| crystal | case | theory | remark | result |
|---|---|---|---|---|
| surface reaction Si3H8* + Cl* ⟶ SiH3SiH2SiH2* + HCl* over Si-terminated Mo3Si(110) with 8.9 nm⁻² of preadsorbed Cl | 1.35 nm² cell | harmonic transition-state theory on r2SCAN+rVV10//rev-vdW-DF2 | the same calculation in rev-vdW-DF2 missed its lab check on clean surfaces' barriers; the surface itself rearranges; the layer rearranges into a higher form than its reference, and a lower one may exist; an adsorbed state may be short-lived; the barrier may be too high, as the path starts above the reactants' lowest state | log10 of the reverse rate constant in s⁻¹ at 300 °C, per site at unit coverages -19.0 |
| reaction Hf(NH2)Cp2Cl2* → HfCp2(NH)Cl2* + H* on Hf/N-terminated HfN(100) | - | harmonic transition-state theory on rev-vdW-DF2 | this method missed its lab check on barriers | log10 of the reverse rate constant in s⁻¹ at 300 °C, per site at unit coverages 5.1 |
| splitting of adsorbed PH3 into adsorbed PH2 and one hydrogen adatom on the silicon-terminated (10-11) plane of hexagonal MoSi2 | - | harmonic transition-state theory on optB88-vdW//rev-vdW-DF2 | the same calculation in rev-vdW-DF2 missed its lab check on barriers; the surface itself rearranges | log10 of the reverse rate constant in s⁻¹ at 300 °C, per site at unit coverages 1.2 |
| reaction Zr(C2H5)Cp2Cl* + H* → ZrCp2Cl* + C2H6* on Al-terminated D023-ZrAl3(110) | - | harmonic transition-state theory on rev-vdW-DF2 | this method missed its lab check on barriers | log10 of the reverse rate constant in s⁻¹ at 300 °C, per site at unit coverages -2.5 |
| surface reaction AlH(CH3)2Cl* + Cu* → AlH(CH3)Cl* + Cu(CH3)* on θ-CuAl2(101) with a mixed Al/Cu surface termination | - | harmonic transition-state theory on RPBE//rev-vdW-DF2 | the saddle is only one stage's, and another may be higher; the barrier may be far too high, as the path may not begin at the reactant's lowest pose; DFT didn't follow the whole path | log10 of the reverse rate constant in s⁻¹ at 300 °C, per site at unit coverages 7.7 |
| surface reaction Si2H6(ads) → SiH3SiH2(ads) + H(ads) on Co/Si-terminated CoSi(100) initially covered with 8.5 Cl adatoms per nm² | 1.17 nm² cell | harmonic transition-state theory on RPBE//rev-vdW-DF2 | the surface itself rearranges; the layer rearranges into a higher form than its reference, and a lower one may exist | log10 of the reverse rate constant in s⁻¹ at 300 °C, per site at unit coverages 13.1 |
| dissociation of the RuO(1,3-cyclohexadiene) adsorbate into Ru(1,3-cyclohexadiene)* and O* on Ru(10-11) | chd: 1,3-cyclohexadiene | harmonic transition-state theory on r2SCAN+rVV10//rev-vdW-DF2 | the same calculation in rev-vdW-DF2 missed its lab check on barriers; an adsorbate's ring lies on the surface, and has nearly left its metal | log10 of the reverse rate constant in s⁻¹ at 300 °C, per site at unit coverages 6.8 |
| elementary step cyclo[CH(O)CHCH2CH2CHCH]* + O* -> cyclo[CH(O)CHCHCH2CHCH]* + OH* on the Rh(100) surface | - | harmonic transition-state theory on rev-vdW-DF2 | this method missed its lab check on barriers; a lower minimum than the products' lies just after the saddle | log10 of the reverse rate constant in s⁻¹ at 300 °C, per site at unit coverages -1.8 |
| bond cleavage in N2O* to yield N2* and O* on Mo(110) with an acetylacetonate adlayer of 2.3 ligands nm⁻² | 1.75 nm² cell, acac: acetylacetonate | harmonic transition-state theory on rev-vdW-DF2 | this method missed its lab check on clean surfaces' barriers; the layer rearranges into a higher form than its reference, and a lower one may exist; the layer has a lower arrangement that the search missed | log10 of the reverse rate constant in s⁻¹ at 300 °C, per site at unit coverages -13.2 |
| Cl loss from SiH3Cl* to form SiH3* and Cl* on the Si-terminated (111) facet of C54-type TiSi2 already bearing 5.9 I adatoms per nm² | 1.36 nm² cell | harmonic transition-state theory on rev-vdW-DF2 | this method missed its lab check on clean surfaces' barriers; the surface itself rearranges; the layer has a lower arrangement that the search missed; the path may rise further; only an estimate, as no saddle converged | log10 of the reverse rate constant in s⁻¹ at 300 °C, per site at unit coverages 4.9 |
| surface decomposition of Si3H8* to SiH3SiHSiH3* + H* on the Si termination of Mo5Si3(110) | - | harmonic transition-state theory on RPBE//rev-vdW-DF2 | it probably has a faster way to split; a reactant or product has no intact minimum | log10 of the reverse rate constant in s⁻¹ at 300 °C, per site at unit coverages -0.3 |
| reaction ScBr3* + Si* → ScBr2* + SiBr* on Sc/Si-terminated ScSi(010) (axes c < a < b) | - | harmonic transition-state theory on r2SCAN+rVV10//rev-vdW-DF2 | the same calculation in rev-vdW-DF2 missed its lab check on barriers; an adsorbate has partly split | log10 of the reverse rate constant in s⁻¹ at 300 °C, per site at unit coverages 10.6 |
| the reaction AlH(CH3)2* → Al(CH3)2* + H* on Al-terminated RuAl(100) precovered with 16.7 O per nm² | 1.07 nm² cell | harmonic transition-state theory on r2SCAN+rVV10//rev-vdW-DF2 | the same calculation in rev-vdW-DF2 missed its lab check on clean surfaces' barriers; the surface itself rearranges; the layer rearranges into a lower form than its reference; an adsorbed state may be short-lived; the layer has a lower arrangement that the search missed; only an estimate, as no saddle converged; may be too fast, as any rise to the separated fragments isn't counted | log10 of the reverse rate constant in s⁻¹ at 300 °C, per site at unit coverages -4.2 |
| reaction CH3C(C)C(C)CH3* → 2 CH3CC* on Ru/Si-terminated CsCl-type RuSi(110) precovered with 14.4 Si per nm² | 0.97 nm² cell | harmonic transition-state theory on optB88-vdW//rev-vdW-DF2 | the same calculation in rev-vdW-DF2 missed its lab check on clean surfaces' barriers; the surface itself rearranges; the barrier may be too low, as DFT didn't follow the whole path | log10 of the reverse rate constant in s⁻¹ at 300 °C, per site at unit coverages -0.8 |
| the reaction Si2H6* → 2 SiH3* on Si-terminated CoSi2(111) precovered with 2.7 (Cp) per nm² | 1.49 nm² cell | harmonic transition-state theory on RPBE//rev-vdW-DF2 | the barrier may be far too high, as the path may not begin at the reactant's lowest pose; the layer rearranges into a higher form than its reference, and a lower one may exist; the search may have missed a lower arrangement of the layer | log10 of the reverse rate constant in s⁻¹ at 300 °C, per site at unit coverages -5.9; decadic logarithm of the reactive sticking coefficient at 300 °C in the absence of blocking by the layer -21.6 |
| CH2* dissociation to CH* and H* on the Al/Rh-terminated RhAl(110) surface at a preadsorbed Al(CH3) coverage of 5.9 nm⁻² | 1.01 nm² cell | harmonic transition-state theory on rev-vdW-DF2 | this method missed its lab check on clean surfaces' barriers; an adsorbed state may be short-lived; the surface itself rearranges; only an estimate, as no saddle converged | log10 of the reverse rate constant in s⁻¹ at 300 °C, per site at unit coverages 5.0 |